{"formula": "amorphous In-Zn-O with In:Zn = 1:5", "case": "Zn atom (bonded to 4 O; 2.79 Å from the defect) at an O vacancy holding two H (charge +2; as one H on metal and a hydroxyl; the missing O was bonded to 4 Zn; nearest metals Zn at 1.7 Å, Zn at 2.0 Å, Zn at 2.2 Å, Zn at 2.6 Å and In at 3.1 Å)", "xc": "DFT-r2SCAN", "remark": "such values missed their lab check; a learned potential made the glass; includes a lasting rearrangement of the glass", "QCC C_Q for Zn-67 [MHz]": 18.1, "quadrupolar asymmetry": 0.28}
{"formula": "hexagonal GaN", "case": "nearest-neighbor Ca_Ga–B_Ga pair, ground-state structure at each charge state q", "xc": "DFT-r2SCAN", "remark": "not checked against measurements", "(0/-) CTL above the VBM [eV]": 0.61, "∂(ε(0/-1) − E_VBM)/∂P [meV/GPa]": -16, "pressure coefficient of the energy separation from the (0/-1) level up to the CBM [meV/GPa]": 52}
{"formula": "the reaction CH2CH* → CH2* + CH* on Co/Si-terminated CoSi2(110)", "xc": "RPBE//rev-vdW-DF2", "remark": "not checked against measurements", "ΔE_rxn (species adsorbed separately) [eV]": -0.04}
{"formula": "elementary step W(C₆H₆)₂* + * → W(C₆H₆)* + C₆H₆* on W(110)", "xc": "harmonic transition-state theory on r²SCAN+rVV10//rev-vdW-DF2", "remark": "the same calculation in rev-vdW-DF2 missed its lab check on barriers; an adsorbate's ring lies on the surface, and has nearly left its metal; the path may rise further; only an estimate, as no saddle converged", "log10(k_rev/s⁻¹) at 300 °C, per site at unit coverages": -37.0}
{"formula": "surface formed when 13.5 Cl atoms per nm² are added to clean Si(100) with p(2×2) dimer buckling", "case": "recoil ejection of SiCl3 from the surface, kick along the outward normal to the group SiCl3 as a whole, which has 1 Si-Si bond to the surface and whose Si lies 1.88 Å below the highest atom, 1.18 nm² cell at 0 K, one trajectory after a recoil of 3.445 eV, the departing fragment being the kicked atoms with any ligands that hung on them, less any that have broken away", "xc": "r²SCAN molecular dynamics", "remark": "may be off, as the trajectory didn't conserve energy well", "peak force opposing the fragment's departure [eV/Å]": 1.82, "rise of the departing fragment at the greatest force [Å]": 2.04}
{"formula": "ZnO in the P63mc structure containing 5.9×10²⁰ bromine impurities per cubic centimeter on 1.39% of the oxygen lattice positions", "case": "non-SOC calculation, ordered array of neutral impurities, host at its undoped r2SCAN lattice constants", "xc": "TASK on r²SCAN geometries", "remark": "not checked against measurements", "VBM energy of the doped crystal relative to the pristine VBM, after alignment at the host cores [eV]": -0.001, "VBM spectral weight [%]": 96, "Br contribution to the valence band maximum [%]": 0.1, "ΔEC on doping (host-core aligned) [eV]": -0.021, "CBM spectral weight [%]": 98, "atom-projected weight of Br at the conduction band edge EC [%]": 0.5}
{"formula": "amorphous Ga-Zn-O with Ga:Zn = 1:5", "case": "O atom (bonded to 2 Ga and 1 Zn; 3.95 Å from the defect) at interstitial H (charge +1; as a hydroxyl; nearest metals Zn at 2.3 Å, Zn at 2.3 Å, Zn at 2.4 Å, Zn at 2.6 Å and Zn at 2.9 Å)", "xc": "DFT-r2SCAN", "remark": "not checked against measurements; a learned potential made the glass; without the cell's charged background, about 0.2 eV higher per unit of positive charge; with the core hole its sign may differ", "initial-state ΔBE(O 1s) vs. the O mean in the defect-free film [eV]": 0.24, "O 1s BE shift (initial state only, same atom, defective minus pristine) [eV]": -0.05}
{"formula": "Si-O bond breaking by H2O in the water-solvated SiF₃-OSi(OH)₃ cluster model of SiO₂", "case": "model with 2 extra explicit waters, reacting associatively in pure water", "xc": "ωB97M-V/SMD//B3LYP-D4", "remark": "this method missed its lab check", "Eel(reactant complex) − Eel(separated reactants) [kJ mol⁻¹]": -47.9, "electronic energy ΔE of the first TS (formation of the silicon-oxygen bond) with the isolated reactants as zero [kJ mol⁻¹]": -47.6, "electronic energy of adduct IM1 with respect to the separated reactants [kJ mol⁻¹]": -62.4, "Eel(TS2, H transfer) − Eel(separated reactants) [kJ mol⁻¹]": -42.4, "E_elec rel. to isolated reactants (2nd intermediate, adduct) [kJ mol⁻¹]": -54.3, "electronic energy of the third transition state (hydrogen transfer) with respect to the separated reactants [kJ mol⁻¹]": -33.3}
{"formula": "ordered Hf₀.₅Zr₀.₅O₂", "sg": "#7", "case": "nearest-neighbor Si_Hf–N_O pair, polar orthorhombic phase, Hf and Zr in alternate (001) planes, charge -1, at a 4-fold site of O, C1 symmetry, local vibrational mode: the 2nd highest of 3", "xc": "PBEsol at r²SCAN's lattice", "remark": "its lab check passed, but had no case like this", "harmonic wavenumber ν̃ [cm⁻¹]": 869}
{"formula": "α-cristobalite SiO₂(101) slab with 4.9 single Si–OH groups per square nanometer of surface", "case": "reaction O-H* + SnEt4 → O-SnEt3* + C2H6 (first ligand exchange), calculated in a cell of 1.63 square nanometers", "xc": "transition-state theory on HSE06-D3(BJ)//r²SCAN+rVV10", "remark": "r2SCAN+rVV10 missed its lab check on barriers", "log10(k/s⁻¹) from the adsorbed state at 100 °C": -1.2, "log10(k/s⁻¹) from the adsorbed state at 200 °C": 1.7, "log10(k/s⁻¹) from the adsorbed state at 300 °C": 3.6, "log10(k/s⁻¹) from the adsorbed state at 400 °C": 4.9}
{"formula": "trigonal Te", "sg": "P3121", "case": "interstitial Al", "xc": "r²SCAN+rVV10 with HSE06 band edges", "remark": "an unsure finite-size correction; a lower state may be missing; spin-orbit coupling matters here, and is left out; this method missed its lab check", "(+/-) CTL above the VBM [eV]": 0.46, "(+/-) CTL below the CBM [eV]": 0.15}
{"formula": "a 3-atom Bi cluster on bare RuO2(110)", "case": "lowest form found, unreacted with the surface", "xc": "DFT-PBEsol", "remark": "the same calculation in r2SCAN+rVV10 missed its lab check; the slab's magnetism may be an artefact", "per-atom dissociation energy of the supported cluster into isolated adatoms [eV]": 0.49, "Eb/n relative to isolated gas-phase atoms (positive = bound) [eV]": 3.22}
{"formula": "H-passivated 4H-SiC(112̄0)", "case": "neutral N atom on Si's site, cell cross-section 1.07 nm² parallel to the surface", "xc": "RPBE//r²SCAN+rVV10", "remark": "r2SCAN+rVV10 missed its lab check; includes a rearrangement of the surface; the dopant has lost some of that site's bonds", "surface-layer segregation energy relative to the fifth atomic layer (negative if favorable) [eV]": -2.41, "segregation energy, atomic layer 5 → atomic layer 2 (negative values favor segregation) [eV]": -0.70, "E_seg (atomic layer 5 → 3, negative if favorable) [eV]": -0.10, "segregation energy from layer 5 to layer 4, negative if favorable [eV]": -0.06}
{"formula": "bare monoclinic HfO2(-111)", "case": "Cl atom (in Cl3Si; bonded to Si, and to Hf of the surface; Cl-Si 2.15 Å, Cl-surface Hf 2.93 Å) of the adsorbed product of the step SiCl3* → SiCl2* + Cl* (earlier: Si2Cl6 dissociates at its bond to SiCl3; SiCl3 = trichlorosilyl), coverage 0.76 per nm²", "xc": "HSE06 ΔSCF on r²SCAN+rVV10 geometries", "remark": "not checked against measurements; the product may have lower forms", "Cl 2p3/2 binding energy shift relative to Cl bonded to Si in gas-phase Si₂Cl₆ [eV]": -2.24}
{"formula": "amorphous InGaZnO₄ with 6.9 OH groups/nm²", "case": "C atom (in C8H19N2OW; bonded to N and 3 C; one of 2 alike) of the adsorbed product of the step O-W(NtBu)2(NMe2)* + H2O → O-W(NtBu)2(OH)* + HNMe2 (earlier: W(NtBu)2(NMe2)2 binds at O-H and loses NMe2 as HNMe2), adsorbed at an areal density of 0.86/nm²", "xc": "r²SCAN on r²SCAN+rVV10 geometries", "remark": "one small patch, and a learned potential made the glass; the surface is metastable, as it has a lower form; the product may have lower forms", "initial-state Bader charge of C (no core hole) [e]": 0.41, "final-state Bader charge of C, including the core-hole charge [e]": -0.68, "change in adsorbate Bader electron population from the ground state to the core-hole state (overestimates electron transfer)": 0.19, "full span of initial-state C 1s XPS shifts within the set of like atoms (highest − lowest) [eV]": 0.28}
{"formula": "InN (0001) face covered with adsorbed hydrogen", "case": "reaction CH3(g) + H* → CH4(g) (abstraction by a radical) at a surface In atom, fractional H surface coverage 0.75, slab supercell with 1.30 nm² surface area per side", "xc": "RPBE//r²SCAN+rVV10", "remark": "not checked against measurements; its electronic state is in doubt", "net reaction energy including product desorption, from separated reactants to separated products [eV]": -2.34, "reaction energy from separated reactants to adsorbed products, before desorption [eV]": -2.20, "desorption energy E_des (gaseous product) [eV]": -0.14}